DFT results

Q: What does HSE06 give for Ga on Hf's site near the interface of amorphous HfO2 on amorphous InGaZn4O7 (2.1 Å into the amorphous HfO2 from interface 2, at a site bonded to 8 O) (remark: one site in one model; a metastable level; involves a charge at which the stack's own anions bond to each other; this method missed its lab check)?
A: The transition level above valence band of amorphous InGaZn4O7 (+1/0) is 2.45 eV, the transition level below conduction band of amorphous InGaZn4O7 (+1/0) is 0.03 eV, the transition level above valence band of amorphous HfO2 (+1/0) is 2.41 eV and the transition level below conduction band of amorphous HfO2 (+1/0) is 3.15 eV.

Q: What does RPBE//r2SCAN+rVV10 give for the removal of one surface atom as Ag(g) on silver (111) surface, bare before adsorption, with 27.8 × 10¹⁴ F atoms/cm² adsorbed (surface unit cell of 0.86 nm²) (remark: not checked against measurements; a rebuilt layer, which a real surface needn't reach; an upper bound)?
A: The removal energy (at the easiest site found, with any ligands taken from the surface) is 1.93 eV.

Task: estimate the r2SCAN with HSE06 band edges result for substitutional tin on the sulfur site (Sn(S)) in cubic S3SeZn4 [P-43m, No. 215] (atomically ordered alloy, growth limit most favourable to defect formation, tin and sulfur chemical potentials of 0 and -1.97 eV, respectively, measured from the elements) (remark: an unsure finite-size correction; not checked against measurements).
Answer: formation energy with Fermi level at valence band top (charge +4) -0.35 eV and formation energy with Fermi level at valence band top (charge +3) 0.50 eV

Task: estimate the HSE06 on r2SCAN geometries result for an O atom (bonded to 4 Zn at 1.88 to 2.07 Å) in amorphous Ga-Zn mixed oxide with a molar Ga-to-Zn ratio of 1:5 (defect-free quenched configuration #7) (remark: such values missed their lab check; a learned potential made the glass).
Answer: quadrupole coupling C_Q of ¹⁷O 2.98 MHz

Task: estimate the r2SCAN on r2SCAN+rVV10 geometries result for a Cl atom (in Cl3Ti; bonded to Ti) of the adsorbed product of the step N-H* + TiCl4 → N-TiCl3* + HCl on (10-10) surface of AlN with one NH2 group bound to each outermost aluminum atom and one hydrogen atom to each outermost nitrogen atom (coverage = 1.08/nm2) (remark: the product may have lower forms).
Answer: Bader charge of Cl (ground state) -0.63 e, Bader charge of Cl (with the core hole, counting its charge) 0.08 e and adsorbate's gain of Bader electrons with the core hole (which overstates the charge transfer) 0.28

Task: estimate the r2SCAN+rVV10 result for the reaction Ge-Se + H2 → Ge-H + H-Se of one molecule with one Ge-Se bond in amorphous GeSe2 network (before reaction, molecule next to a 2.38 Å scissile bond chosen as representative, where the attacked germanium has 4 Se ligands and the leaving selenium binds 2 Ge at 80° to the bond) (remark: a learned potential made the glass).
Answer: distance from the attacked Ge to the leaving Se 2.38 Å, distance from the attacked Ge to the molecule's attacking H 4.14 Å, distance from the molecule's attacking H to the transferred H 0.75 Å and distance from the leaving Se to the transferred H 3.62 Å

Q: What does optB88-vdW//rev-vdW-DF2 give for the reaction 1/2 [Cu(Me-amd)]2(g) + 1/2 CH3CH2OH(g) → Cu(s) + HMe-amd(g) + 1/2 CH3CHO(g) (HMe-amd: N,N'-dimethylacetamidine, Me-amd: N,N'-dimethylacetamidinate) (remark: this method missed its lab check, putting depositions too far uphill)?
A: The electronic reaction energy is -0.21 eV, the reaction free energy with each gas at 1 bar (200 °C) is -0.72 eV, the reaction free energy with each gas at 1 bar (300 °C) is -0.82 eV and the reaction free energy with each gas at 1 bar (400 °C) is -0.92 eV.

Task: estimate the PBEsol on r2SCAN geometries result for Ta on Ti's site in TiSi2 [Cmcm] (remark: not checked against measurements).
Answer: solution energy (against bulk Ta and bulk Ti) 0.75 eV

Q: What does r²SCAN give for a silver interstitial (Ag(i)) in hexagonal N6Ta5 [P63/mcm, No. 193] (remark: not checked against measurements; the ideal crystal is unstable in this method)?
A: The solution energy (against bulk Ag) is 4.54 eV.

Q: What does HSE06 give for a •N≡Ga3 dangling bond with an added F, near the interface of SiO2 on polar-face GaN (depth 1.1 Å in the GaN, N-polar (000-1) face against SiO2, interface 2) (remark: one site in one model; the site was built around H, so may be tight; a lower structure may be missing; not checked against measurements)?
A: The passivation reaction energy (negative if exothermic) exchanging atoms with F2 molecules (Fermi level at mid-gap of GaN) is -1.18 eV and the passivation reaction energy (negative if exothermic) from HF, releasing 1/2 H2 (Fermi level at mid-gap of GaN) is 1.73 eV.

Task: estimate the r2SCAN on HSE06 geometries result for substitutional vanadium on the silicon site paired with a carbon-site vacancy in 4H-silicon carbide (4H polytype, charge +1, spin 1, on the hexagonal site of C and the hexagonal site of Si, about C3v symmetry, nucleus: C with 3 Si at 1.86 to 1.89 Å and 1 V at 2.01 Å, 2.01 Å from the atom with the most spin, mean of 3 alike) (remark: in a test radical the isotropic part was over 25% off the all-electron value).
Answer: isotropic ¹³C hyperfine coupling a -11.8 MHz and axial ¹³C hyperfine coupling b (A∥ = a + 2b) 0.23 MHz

Task: estimate the HSE06 ΔSCF on r2SCAN+rVV10 geometries result for a C atom (in C6H14NSi; bonded to 3 H and Si; one of 2 alike) of the adsorbed product of the step O-H* + SiMe3(NC4H8) → O-SiMe2(NC4H8)* + CH4 on amorphous SiO2 surface at a coverage of 4.1 OH per nm² (coverage = 0.69/nm2) (remark: not checked against measurements; one small patch, and a learned potential made the glass; the surface is metastable, as it has a lower form; the product may have lower forms).
Answer: core-level C 1s binding-energy shift (relative to C bonded to 3 H and Si in gaseous SiMe3(NC4H8)) 0.35 eV